Computed values

CuMnOSe (P-3m1) by r2SCAN+rVV10 → largest atomic magnetic moment 3.76 μB, saturation magnetization 0.00 T, absolute spin polarisation at the Fermi level 0.00 %, energy gain of the FM state over the most stable alternative spin configuration -37 meV per magnetic atom
MgFeGa (P4/nmm) by r2SCAN → largest atomic magnetic moment 2.64 μB, saturation magnetization 0.00 T, absolute spin polarisation at the Fermi level 0.00 %, energy gain of the FM state over the most stable alternative spin configuration -20 meV per magnetic atom
CuSc2O4 (P21/c) by r2SCAN → largest atomic magnetic moment 0.65 μB, saturation magnetization 0.00 T, energy gain of the FM state over the most stable alternative spin configuration -1 meV per magnetic atom
Mn₄Cu₃Ga (P4/mmm) by r2SCAN → largest atomic magnetic moment 3.75 μB, energy gain of the FM state over the most stable alternative spin configuration -266 meV per magnetic atom